Calculated properties

PBE gives ordered Mg₀.₇₅Cd₀.₂₅S [Pm3̄m] a formation energy from the elements of -1.17 eV/atom.
PBEsol predicts that Cl3 Cs2 F3 Pt1 [Fmm2] has a formation energy from the elements of -1.75 eV/atom.
PBE gives Nb1 Ru2 Ti1 [P4/mmm] a formation energy from the elements of -0.43 eV/atom.
r²SCAN gives C1 Mo1 N1 Nb1 [Pm] a formation energy from the elements of -0.60 eV/atom.